DFT results

## ZnAg5Nb2S8 (space group C222), far pair
r²SCAN results
shortest distance between the two Zn atoms: 5.966 Å

## Zr3Nb2MoN6 (space group P3m1)
r²SCAN results
density of states within about 0.4 eV of the Fermi level: 0.386 states/eV per atom

## CsKPdH2 (space group I4mm), neutral K-on-Cs antisite, 25-atom cell
r2SCAN50 results
theoretical widest gap near the Fermi level: 3.763 eV
theoretical gap between filled and empty levels: 3.763 eV

## SrMg2O3 (space group Immm)
MACE-MPA-0 (machine-learned potential) results
volume: 12.6 Å³/atom

## ScIn2S4 (space group Imma), substitutional Sn impurity at the In site (SnIn) (4-fold site), 1 in 8
AM05 results
density of states within about 0.4 eV of the Fermi level: 0.323 states/eV per atom

## monoclinic ZrO2, substitutional Ag impurity at the Zr site (AgZr), 1 in 8
GGA-PBEsol results
lattice constant a: 5.163 Å
lattice constant b: 5.188 Å
lattice constant c: 5.336 Å
mean distance from the doped site to its 7 nearest neighbours: 2.212 Å
change in volume per atom: 0.974 %

## NbV3B4 (space group Cm)
r2SCAN-L results
density of states within about 0.4 eV of the Fermi level: 0.331 states/eV per atom

## Ti4NbCN4 (space group I4/mmm), neutral Ti-on-Nb antisite defect (TiNb), 50-atom cell
TM results
density of states within about 0.4 eV of the Fermi level: 0.415 states/eV per atom

## Co4Ni (space group C2/m), (100) slab, 7.1 Å film
MEAM (force field) results
surface energy: 2.00 J/m2

## SrIr2Si2, (100) thin film, about 8 Å thick (on the ordered crystal's own axes)
GGA-PBEsol results
lattice constant a: 4.148 Å
lattice constant b: 10.06 Å
mean distance to the nearest neighbour: 2.534 Å
height between the outermost atoms: 6.547 Å

## Mg4In3Ga (space group P4/mmm)
DFT-LDA results
theoretical band gap: 0.00 eV

## VRuCoPt (space group Pmmm), neutral Pt-on-vanadium antisite defect (Pt_V), 32-atom cell
HSE results
density of states within about 0.4 eV of the Fermi level: 0.503 states/eV per atom

## Ga3AlP4 (space group P-1), neutral Al vacancy, 32-atom cell
r²SCAN results
remark: doubtful: the moment doesn't fit the electron count, so bands are partly filled on this k-mesh
net spin moment of the cell: 0.559 μB
largest spin moment on one atom: 0.101 μB

## CoPt2Pd2 (space group I4/mmm), (110) slab, 7.6 Å film
HSE results
density of states within about 0.2 eV of the Fermi level: 0.447 states/eV per atom
spin polarisation near the Fermi level: -26.35 %
largest spin moment on one atom: 2.565 μB

## IrAl6Si2 (space group P-62m), (10-10) slab, 5.8 Å film
HSE results
theoretical band gap: 0.00 eV

## PdTeI2 (space group P21/m), freestanding sheet, 1 layer
optB88-vdW results
theoretical smallest direct gap: 0.512 eV

## TiPd4Al3 (space group R-3m)
r²SCAN results
lattice constant a: 4.361 Å
lattice constant c: 21.27 Å
density: 7.884 g/cm³
mean distance to the nearest neighbour: 2.643 Å
shortest distance between two atoms: 2.628 Å

## WMoS4 (space group Cmm2)
rVV10 results
volume: 18.8 Å³/atom

## Mo4S3Se2Te3 (space group Pm), neutral S-on-Te antisite (site 3 of 3), 24-atom cell, from the pure elements
GGA-PBEsol results
remark: doubtful: it includes the strain energy of another functional's geometry
formation energy: -1.00 eV

## NiRhF6 (space group P312), (11-20) slab, 9.5 Å film
GGA-PBEsol results
mean distance to the nearest neighbour: 1.895 Å
distance between the film's outermost nuclei: 10.21 Å
shortest distance between two atoms: 1.739 Å

## MgAu6In (space group P-6m2), neutral interstitial In (In_i), 24-atom cell, from the pure elements
HSE results
remark: doubtful: it includes the strain energy of another functional's geometry
formation energy: 2.20 eV

## HfGe3O8 (space group P2/m), substitutional Si impurity at the Ge site (SiGe) (site 2 of 2), 1 in 12
r2SCAN+D3(BJ) results
substitution energy: -2.72 eV

## AlSiO3 (space group P-31m)
TASK results
electron effective mass: 1.28 m_e

## CdHg5STe5 (space group Cm), neutral Te-on-Hg antisite defect (TeHg) (site 5 of 5), 36-atom cell, from the pure elements
r²SCAN results
formation energy: 1.63 eV

## RuCo6 (space group R-3), (10-11) slab, 8.3 Å film
HSE results
magnetic moment: 1.93 μB/atom

## LaBiO3 (space group P21/c), (010) slab, 12.7 Å film
HSE results
remark: doubtful: the cells may differ in a second way, such as a distortion that only some of them made, so their differences needn't come from the stated change
electron affinity: 1.91 eV

## CrRh3 (space group Pm-3m), (111) slab, 8.6 Å film
GGA-PBEsol results
magnetic moment: 0.41 μB/atom

## α-Ti2O3
rMS-RPBEl results
density of states within about 0.4 eV of the Fermi level: 0.520 states/eV per atom

## Ca2AgZn4Ge3 (space group P-4m2), neutral Ge vacancy (VGe) (4-fold site), 30-atom cell
r²SCAN results
remark: doubtful: the cell's symmetry or starting geometry may have kept it from a lower structure
density of states within about 0.4 eV of the Fermi level: 0.332 states/eV per atom

## Cu5NiSe8 (space group F-43m)
PBEsol+DMFT results
largest lasting moment of a d shell in the paramagnet: 0.133 μB
largest instantaneous moment of a d shell: 1.104 μB
mass enhancement of the quasiparticles: 1.072

## Y3CoAl3Sn2 (space group P31m), neutral Co-on-Y antisite defect (CoY), 27-atom cell
GGA-PBEsol results
largest shift of a host atom: 0.171 Å

## Mg3Hg2ZnTe6 (space group P3m1), As substituting for Te (next to 4 Hg), 1 in 18
MGGAC results
remark: doubtful: the moment doesn't fit the electron count, so bands are partly filled on this k-mesh
net spin moment of the cell: 0.633 μB
largest spin moment on one atom: 0.080 μB